Compound, Case, Method, Remark, Defect level (+1/0) above the valence band edge of monolayer WSe2 [eV]
a Se vacancy with added H near the interface of amorphous HfO2 on monolayer WSe2, 1.6 Å into the monolayer WSe2 from interface 1, r²SCAN+rVV10, one site in one model; the passivant doesn't stay bonded at the defect; its depth differs with its charge; the same calculation in HSE06 missed its lab check, 0.36